First-principles data

Calculations on KNa2Pb2Cl8 in P-1, #2 with r2SCAN meta-GGA yield an atomic volume of 30 A^3/atom.
With r2SCAN meta-GGA, we obtain for Mg2Cd3InCu2 in C222, #21 a calculated electronic band gap of 0.0 eV.
With PBEsol+DMFT, we obtain for Fe2Pt7 in P-62m, #189 a largest paramagnetic-state d-shell local moment at long times of 2.839 μB and a largest instantaneous d-electron local moment of 2.978 μB.
With HSE06 hybrid DFT, we obtain for BaBi2HfO6 in R3, #146 (lattice parameters set to SrBi2HfO6 values) a mean nearest-neighbour distance of 2.177 Å and a mean Ba-site bond distance (CN = 6) of 2.669 Å.